Simulation summary

CaMgAu4 (F-43m, cubic) | r2SCAN meta-GGA | density ρ: 11.69 g/cc | cohesive energy per atom: 3.42 eV/atom | DOS at EF: 0.496 per eV per atom
NF3 (R3m) | r2SCAN meta-GGA | density ρ: 1.93 g/cc | ΔE vs. competing phases: -483 meV/atom | cohesive energy per atom: 2.38 eV/atom
Ti5Si3B (P63/mcm) | r2SCAN meta-GGA | density ρ: 4.43 g/cc | ΔE vs. competing phases: 33 meV/atom | cohesive energy per atom: 5.67 eV/atom | DOS at EF: 0.70 per eV per atom
ScAlTeO6 (P42nm, tetragonal) | r2SCAN meta-GGA | density ρ: 5.10 g/cc | ΔE vs. competing phases: 48 meV/atom | cohesive energy per atom: 5.48 eV/atom
RuBe4Al (F-43m, cubic) | DFT (PBEsol) | density ρ: 4.82 g/cc | ΔE vs. competing phases: -75 meV/atom | DOS at EF: 0.37 per eV per atom
CsAgSiTe3 (P213, cubic) | r2SCAN+rVV10 | density ρ: 4.86 g/cc | ΔE vs. competing phases: 79 meV/atom | cohesive energy per atom: 3.12 eV/atom
ZnGaAlSiN4 (Pc, monoclinic) | r2SCAN+rVV10 | density ρ: 4.86 g/cc | ΔE vs. competing phases: -2 meV/atom | cohesive energy per atom: 5.17 eV/atom
Ag2AuIrS4 (Pbam) | r2SCAN meta-GGA | density ρ: 7.72 g/cc | ΔE vs. competing phases: 8 meV/atom | cohesive energy per atom: 3.78 eV/atom